First-principles data

Within DFT (r2SCAN), calcite-type aluminum orthoborate is found to have a total IR intensity per unit volume between 770 and 1250 cm⁻¹ of 0.00 km/mol per Å³. Within r²SCAN+rVV10, Te6O11Cl2 (Cmcm) is found to have a total IR intensity per unit volume between 770 and 1250 cm⁻¹ of 0.00 km/mol per Å³.